{"formula": "beta-Si₃N₄ (0001) surface, 6.0 NH₂/nm² + 6.0 NH/nm²", "case": "reaction N-H* + Si(nPr)(OMe)3 → N-Si(nPr)(OMe)2* + MeOH (first ligand exchange), in-plane supercell area 1.50 nm²", "xc": "HSE06-D3(BJ)//r²SCAN+rVV10", "remark": "r2SCAN+rVV10 missed its lab check on barriers; a higher saddle may lie on the way", "Ea from the adsorbed state [eV]": 1.18, "saddle-point energy relative to the separated reactants [eV]": 0.36, "reverse activation energy from the adsorbed products [eV]": 1.03, "overall kinetic barrier for reaction and desorption (largest cumulative climb between any state and a later one) [eV]": 1.18}